Calculated properties

Q: What does GGA-PBEsol give for V2GaS4 [Fd-3m] (remark: not the ground state; without LO-TO splitting)?
A: The highest-frequency Γ mode without LO–TO splitting is 360 cm^-1.